At the DD-r²SCAN level, the Al–Ti complex (AlHf–TiHf) in HfZrO₄ (#7) (an ordered alloy, in its lowest form at each charge) (remark: the pair may not be bound; not checked against measurements) shows a (2−/3−) level relative to the valence band maximum of 5.55 eV, a pressure coefficient of the energy separation from the VBM up to the (-2/-3) level of 23 meV/GPa and a pressure coefficient of the energy separation from the (-2/-3) level up to the CBM of -10 meV/GPa.
According to HSE06 + a hydrogenic model with r²SCAN's band mass, a Se dopant on a N site (SeN) in cubic BN (remark: the host's gap may be too narrow; this method missed its lab check) has a (+/0) level relative to the valence band maximum of 5.68 eV and a (+/0) level's depth below the conduction band minimum of 0.11 eV.
According to HISS, a Tc dopant on an Al site (TcAl) in corundum (Al₂O₃) (net spin 3 μB at charge +1 and 2 μB at charge 0) (remark: this method missed its lab check) has a (+/0) level relative to the valence band maximum of 4.43 eV and a (+/0) level's depth below the conduction band minimum of 5.02 eV.
At the HISS level, Ge on Si's site next to P on Si's site in beta-Si3N4 (P63/m) (net spin 1 μB at charge 0 and 0 μB at charge -1, in a metastable form at charge -1) (remark: one charge is never the lowest (negative U); this method missed its lab check) shows a (0/−) level relative to the valence band maximum of 4.98 eV and a (0/−) level's depth below the conduction band minimum of 1.65 eV.
At the r²SCAN+rVV10 with HSE06 band edges level, Mo at an interstitial site (Moᵢ) in rock salt PbSe (remark: a lower state may be missing; spin-orbit coupling matters here, and is left out; less sure for a partly filled d or f shell; a charge may not be stable; this method missed its lab check) shows a (4+/3+) level relative to the valence band maximum of 0.35 eV, a (4+/3+) level's depth below the conduction band minimum of 0.37 eV, a (3+/2+) level relative to the valence band maximum of 0.46 eV and a (3+/2+) level's depth below the conduction band minimum of 0.26 eV.
According to r²SCAN+rVV10 on r²SCAN geometries, an extra Ag atom in amorphous La2O3 (mean over cells' lowest sites) (remark: not checked against measurements; a learned potential made the glass) has a (+/−) level relative to the valence band maximum of 2.24 eV.
At the HISS level, the Mn–S complex (MnGa–SN) in wurtzite GaN (net spin 3 μB at charge +2 and 4 μB at charge +1) (remark: the pair isn't bound at some charges; this method missed its lab check) shows a (2+/+) level relative to the valence band maximum of 0.30 eV and a (2+/+) level's depth below the conduction band minimum of 3.76 eV.
At the r²SCAN+rVV10 on r²SCAN geometries level, an extra rubidium atom in porous organosilicate glass (SiCOH) with a 2:3 methyl-to-Si ratio (mean over cells' lowest sites) (remark: not checked against measurements; the glass is a bond-switching model; charge or spin leaves the guest in some cells) shows a (+/0) level relative to the valence band maximum of 5.26 eV.
According to r²SCAN+rVV10 + SOC, the N adatom defect in free-standing monolayer GaSe (remark: the same atoms are lower as another defect; such values missed their lab check) has a (+/0) level relative to the valence band maximum of -0.16 eV, a (+/0) level's depth below the conduction band minimum of 2.73 eV, a charge-state transition energy E(+1/0) on the absolute vacuum scale of -6.22 eV, a (0/−) level relative to the valence band maximum of 1.67 eV, a (0/−) level's depth below the conduction band minimum of 0.90 eV and a charge-state transition energy E(0/-1) on the absolute vacuum scale of -4.39 eV.
At the HSEsol level, the F–Sr complex (FO–SrLa) in rhombohedral LaAlO₃ (in its lowest form at each charge) (remark: not checked against measurements) shows a (+/0) level relative to the valence band maximum of 0.06 eV.
At the DD-r²SCAN level, the Hf–vacancy complex (HfAl–VN) in wurtzite AlN (#186) (net spin 1 μB at charge +1 and 2 μB at charge 0) shows a (+/0) level relative to the valence band maximum of 3.81 eV and a (+/0) level's depth below the conduction band minimum of 2.84 eV.
At the DFT-HSE06 level, the Sc–Cu complex (Sc_Hf–Cuᵢ) in monoclinic HfO₂ (#14) (net spin 1 μB at charge -1 and 0 μB at charge -2) (remark: one charge is never the lowest (negative U)) shows a (−/2−) level relative to the valence band maximum of 4.90 eV and a (−/2−) level's depth below the conduction band minimum of 0.82 eV.
At the DFT-HSE06 level, monolayer puckered GeSe (free-standing) containing Si_Ge (remark: the defect holds the carrier little better than the perfect sheet does; one charge is never the lowest in HSE06 (negative U); such values missed their lab check) shows a (0/−) level relative to the valence band maximum of 2.08 eV, a (0/−) level's depth below the conduction band minimum of -0.18 eV and a charge-state transition energy E(0/-1) on the absolute vacuum scale of -3.03 eV.
According to DD-RSH-CAM, a Mo dopant on an Al site (MoAl) in Al₂SbAs (#115) (an ordered alloy) (remark: spin-orbit coupling matters here, and is left out; less sure for a partly filled d or f shell) has a (+/0) level relative to the valence band maximum of 0.47 eV and a (+/0) level's depth below the conduction band minimum of 0.95 eV.
According to HISS, the Ge–vacancy complex (GeSi–VO) in low quartz (SiO₂) (net spin 1 μB at charge +1 and 0 μB at charge 0, in a metastable form at charge +1) (remark: one charge is never the lowest (negative U); this method missed its lab check) has a (+/0) level relative to the valence band maximum of 1.66 eV and a (+/0) level's depth below the conduction band minimum of 7.31 eV.
According to DD-RSH-CAM, Cl on As's site in Al4Sb3As (P-43m) (an ordered alloy) (remark: spin-orbit coupling matters here, and is left out) has a (2+/0) level relative to the valence band maximum of 0.84 eV and a (2+/0) level's depth below the conduction band minimum of 0.63 eV.